crystal; case; functional; remark; transition state energy E_TS (referenced to the free gas and pristine glass) [eV]; energy barrier relative to the most stable pre-reaction complex at the bond [eV]
amorphous As2Se3; reaction As-Se + H2 → As-H + H-Se of one molecule with one As-Se bond, mean over 3 typical bonds; r2SCAN+rVV10; "barely checked against measurements; a learned potential made the glass; probably about 0.2 eV too low, to judge by coupled cluster on molecules; many such bonds gave no path; at some sites the attacked bond doesn't fully break"; 1.72; 1.34